Calculated properties

formula  case  functional  remark  result
amorphous HfO2 surface with F at an areal density of 6.7 atoms/nm²  C atom (bonded to 3 H and N; one of 2 alike) of intact adsorbed HNMe2, coverage 0.84 per nm²  r²SCAN ΔSCF on r²SCAN+rVV10 geometries  not checked against measurements; one small patch, and a learned potential made the glass; the surface is metastable, as it has a lower form; a bond of the surface opens  core-level C 1s binding-energy shift (relative to C bonded to 3 H and N in gaseous HNMe2) 0.12 eV; initial-state part of the C 1s shift (relative to C bonded to 3 H and N in gaseous HNMe2) 1.21 eV; final-state (screening) part of the C 1s shift (relative to C bonded to 3 H and N in gaseous HNMe2) -1.09 eV
hydroxylated α-cristobalite SiO2(101) with 4.9 single silanols per nm²  reaction O-Mn(EtCp)* + H2 → O-MnH* + EtCpH (co-reactant's ligand exchange; following O-H* + Mn(EtCp)2 → O-Mn(EtCp)* + EtCpH; the grafted Mn is bonded to one O and one OH of the surface), 1.63 nm² cell  ωB97M-V//r²SCAN+rVV10  r2SCAN+rVV10 missed its lab check on barriers  activation barrier (from the adsorbed state) 1.26 eV; transition-state energy (relative to the separated reactants) 1.17 eV; reverse barrier (from the adsorbed products) 0.82 eV; overall barrier (largest rise from any state to a later one, desorption included) 1.35 eV